Relaxed structures from a DFT study of HfO2 (Pca21); polar orthorhombic structure, axes b < c < a, in tension along [010]

They can include metastable forms, forms that only their symmetry keeps from distorting, and reference structures, such as a clean host or a free molecule. Many lattices were held, and may come from another functional.

The crystal (HfO2), relaxed in r2SCAN with its tensile strain held at 1% and its other strains free:
{"group": "Pca2_1", "cell": {"a": 5.22, "b": 5.076, "c": 5.04}, "sites": [["Hf", "4a", 0.0321, 0.2333, 0.2489], ["O", "4a", 0.1331, 0.4299, 0.6086], ["O", "4a", 0.2332, 0.9621, 0.9995]]}

The crystal (HfO2), relaxed in r2SCAN with its tensile strain held at 2.5% and its other strains free:
{"group": "Pca2_1", "cell": {"a": 5.197, "b": 5.151, "c": 5.022}, "sites": [["Hf", "4a", 0.0311, 0.7659, 0.249], ["O", "4a", 0.1334, 0.5694, 0.6075], ["O", "4a", 0.2329, 0.036, 0.0005]]}

The crystal (HfO2), relaxed in r2SCAN with its tensile strain held at 5% and its other strains free:
{"group": "Pca2_1", "cell": {"a": 5.161, "b": 5.277, "c": 4.993}, "sites": [["Hf", "4a", 0.03, 0.2649, 0.2488], ["O", "4a", 0.133, 0.0698, 0.6069], ["O", "4a", 0.2324, 0.5334, 0.0012]]}

The crystal (HfO2), relaxed in r2SCAN with its tensile strain held at 7.5% and its other strains free:
{"group": "Pca2_1", "cell": {"a": 5.126, "b": 5.402, "c": 4.964}, "sites": [["Hf", "4a", 0.0294, 0.2644, 0.2482], ["O", "4a", 0.131, 0.0719, 0.6078], ["O", "4a", 0.2324, 0.5315, 0.001]]}

The crystal (HfO2), relaxed in r2SCAN with its tensile strain held at 10% and its other strains free:
{"group": "Pca2_1", "cell": {"a": 5.089, "b": 5.528, "c": 4.936}, "sites": [["Hf", "4a", 0.0295, 0.2645, 0.2473], ["O", "4a", 0.1276, 0.076, 0.6096], ["O", "4a", 0.2328, 0.5301, 0.0001]]}

The crystal (HfO2), relaxed in r2SCAN with its tensile strain held at 12.5% and its other strains free:
{"group": "Pca2_1", "cell": {"a": 5.05, "b": 5.654, "c": 4.908}, "sites": [["Hf", "4a", 0.0306, 0.2657, 0.2463], ["O", "4a", 0.1226, 0.0827, 0.6129], ["O", "4a", 0.2346, 0.5291, 0.9978]]}

The crystal (HfO2), relaxed in r2SCAN with its tensile strain held at 17.5% and its other strains free:
{"group": "Pca2_1", "cell": {"a": 4.976, "b": 5.905, "c": 4.901}, "sites": [["Hf", "4a", 0.04, 0.2762, 0.2493], ["O", "4a", 0.1168, 0.1054, 0.6148], ["O", "4a", 0.2411, 0.5309, 0.4929]]}

The crystal (HfO2), relaxed in r2SCAN with its tensile strain held at 16.25% and its other strains free:
{"group": "Pca2_1", "cell": {"a": 4.988, "b": 5.842, "c": 4.895}, "sites": [["Hf", "4a", 0.0373, 0.7728, 0.2482], ["O", "4a", 0.1175, 0.5989, 0.6149], ["O", "4a", 0.2484, 0.0291, 0.4939]]}

The crystal (HfO2), relaxed in r2SCAN with its tensile strain held at 15% and its other strains free:
{"group": "Pca2_1", "cell": {"a": 5.004, "b": 5.779, "c": 4.898}, "sites": [["Hf", "4a", 0.0351, 0.2701, 0.2472], ["O", "4a", 0.1191, 0.0932, 0.6148], ["O", "4a", 0.2464, 0.5291, 0.995]]}

The crystal (HfO2), relaxed in PBEsol with its tensile strain held at 1% and its other strains free:
{"group": "Pca2_1", "cell": {"a": 5.208, "b": 5.067, "c": 5.027}, "sites": [["Hf", "4a", 0.0324, 0.2671, 0.2479], ["O", "4a", 0.1324, 0.0714, 0.6091], ["O", "4a", 0.2345, 0.5389, 0]]}

The crystal (HfO2), relaxed in PBEsol with its tensile strain held at 2.5% and its other strains free:
{"group": "Pca2_1", "cell": {"a": 5.184, "b": 5.143, "c": 5.009}, "sites": [["Hf", "4a", 0.0313, 0.2662, 0.248], ["O", "4a", 0.1326, 0.0707, 0.6082], ["O", "4a", 0.2342, 0.5367, 0.0009]]}

The crystal (HfO2), relaxed in PBEsol with its tensile strain held at 5% and its other strains free:
{"group": "Pca2_1", "cell": {"a": 5.147, "b": 5.268, "c": 4.98}, "sites": [["Hf", "4a", 0.0301, 0.2651, 0.2478], ["O", "4a", 0.1322, 0.0708, 0.6075], ["O", "4a", 0.2337, 0.5339, 0.0017]]}

The crystal (HfO2), relaxed in PBEsol with its tensile strain held at 7.5% and its other strains free:
{"group": "Pca2_1", "cell": {"a": 5.109, "b": 5.393, "c": 4.95}, "sites": [["Hf", "4a", 0.0295, 0.2646, 0.247], ["O", "4a", 0.1299, 0.073, 0.6086], ["O", "4a", 0.2339, 0.5318, 0.0014]]}

The crystal (HfO2), relaxed in PBEsol with its tensile strain held at 10% and its other strains free:
{"group": "Pca2_1", "cell": {"a": 5.072, "b": 5.519, "c": 4.919}, "sites": [["Hf", "4a", 0.0296, 0.2647, 0.2459], ["O", "4a", 0.1259, 0.0773, 0.611], ["O", "4a", 0.2346, 0.5302, 0.0001]]}

The crystal (HfO2), relaxed in PBEsol with its tensile strain held at 12.5% and its other strains free:
{"group": "Pca2_1", "cell": {"a": 5.03, "b": 5.644, "c": 4.888}, "sites": [["Hf", "4a", 0.0306, 0.2658, 0.2446], ["O", "4a", 0.1202, 0.0842, 0.6148], ["O", "4a", 0.2364, 0.5287, 0.9975]]}

The crystal (HfO2), relaxed in PBEsol with its tensile strain held at 17.5% and its other strains free:
{"group": "Pca2_1", "cell": {"a": 4.937, "b": 5.895, "c": 4.85}, "sites": [["Hf", "4a", 0.0361, 0.2743, 0.2447], ["O", "4a", 0.1085, 0.1064, 0.621], ["O", "4a", 0.2479, 0.5278, 0.4913]]}

The crystal (HfO2), relaxed in PBEsol with its tensile strain held at 15% and its other strains free:
{"group": "Pca2_1", "cell": {"a": 4.983, "b": 5.77, "c": 4.866}, "sites": [["Hf", "4a", 0.0338, 0.2694, 0.2447], ["O", "4a", 0.1152, 0.0941, 0.6179], ["O", "4a", 0.2443, 0.5275, 0.9944]]}

The crystal (HfO2), relaxed in PBEsol with its tensile strain held at 20% and its other strains free:
{"group": "Pca2_1", "cell": {"a": 4.985, "b": 6.021, "c": 4.972}, "sites": [["Hf", "4a", 0.0508, 0.289, 0.2562], ["O", "4a", 0.1287, 0.12, 0.6041], ["O", "4a", 0.237, 0.5368, 0.4968]]}

The crystal (HfO2), relaxed in RPBE with its tensile strain held at 1% and its other strains free:
{"group": "Pca2_1", "cell": {"a": 5.322, "b": 5.15, "c": 5.122}, "sites": [["Hf", "4a", 0.0324, 0.765, 0.2518], ["O", "4a", 0.1362, 0.5647, 0.6042], ["O", "4a", 0.2253, 0.0334, 0.001]]}

The crystal (HfO2), relaxed in RPBE with its tensile strain held at 2.5% and its other strains free:
{"group": "Pca2_1", "cell": {"a": 5.299, "b": 5.226, "c": 5.103}, "sites": [["Hf", "4a", 0.0314, 0.7642, 0.2518], ["O", "4a", 0.1365, 0.5643, 0.6032], ["O", "4a", 0.225, 0.0318, 0.002]]}

The crystal (HfO2), relaxed in RPBE with its tensile strain held at 5% and its other strains free:
{"group": "Pca2_1", "cell": {"a": 5.263, "b": 5.354, "c": 5.074}, "sites": [["Hf", "4a", 0.0303, 0.7633, 0.2517], ["O", "4a", 0.1362, 0.5648, 0.6025], ["O", "4a", 0.2242, 0.0295, 0.0029]]}

The crystal (HfO2), relaxed in RPBE with its tensile strain held at 7.5% and its other strains free:
{"group": "Pca2_1", "cell": {"a": 5.233, "b": 5.481, "c": 5.046}, "sites": [["Hf", "4a", 0.03, 0.2372, 0.2514], ["O", "4a", 0.1347, 0.4331, 0.6027], ["O", "4a", 0.223, 0.9723, 0.0029]]}

The crystal (HfO2), relaxed in RPBE with its tensile strain held at 10% and its other strains free:
{"group": "Pca2_1", "cell": {"a": 5.205, "b": 5.609, "c": 5.019}, "sites": [["Hf", "4a", 0.0306, 0.7371, 0.251], ["O", "4a", 0.1323, 0.9291, 0.6039], ["O", "4a", 0.2215, 0.4739, 0.0021]]}

The crystal (HfO2), relaxed in RPBE with its tensile strain held at 12.5% and its other strains free:
{"group": "Pca2_1", "cell": {"a": 5.171, "b": 5.736, "c": 5.002}, "sites": [["Hf", "4a", 0.0348, 0.7656, 0.2523], ["O", "4a", 0.1296, 0.5791, 0.6052], ["O", "4a", 0.2243, 0.0242, 0.9995]]}

The crystal (HfO2), relaxed in RPBE with its tensile strain held at 15% and its other strains free:
{"group": "Pca2_1", "cell": {"a": 5.122, "b": 5.863, "c": 5.054}, "sites": [["Hf", "4a", 0.0469, 0.7778, 0.2557], ["O", "4a", 0.1339, 0.5988, 0.6025], ["O", "4a", 0.2434, 0.0346, 0.4989]]}

The crystal (HfO2), relaxed in RPBE with its tensile strain held at 13.75% and its other strains free:
{"group": "Pca2_1", "cell": {"a": 5.126, "b": 5.8, "c": 5.025}, "sites": [["Hf", "4a", 0.0408, 0.7717, 0.2523], ["O", "4a", 0.1302, 0.5901, 0.6055], ["O", "4a", 0.2466, 0.0308, 0.9991]]}

The crystal (HfO2), relaxed in RPBE with its tensile strain held at 13.13% and its other strains free:
{"group": "Pca2_1", "cell": {"a": 5.13, "b": 5.768, "c": 5.02}, "sites": [["Hf", "4a", 0.038, 0.7696, 0.2511], ["O", "4a", 0.1292, 0.5862, 0.6062], ["O", "4a", 0.2431, 0.0298, 0.9998]]}

The crystal (HfO2), relaxed in RPBE with its tensile strain held at 12.5% and its other strains free:
{"group": "Pca2_1", "cell": {"a": 5.147, "b": 5.736, "c": 5.011}, "sites": [["Hf", "4a", 0.0358, 0.2328, 0.2508], ["O", "4a", 0.129, 0.4179, 0.6063], ["O", "4a", 0.2354, 0.9721, 0.9999]]}

The crystal (HfO2), relaxed in RPBE with its tensile strain held at 11.25% and its other strains free:
{"group": "Pca2_1", "cell": {"a": 5.177, "b": 5.672, "c": 5.015}, "sites": [["Hf", "4a", 0.0332, 0.7649, 0.2513], ["O", "4a", 0.1308, 0.5761, 0.6048], ["O", "4a", 0.2285, 0.0269, 0.0008]]}
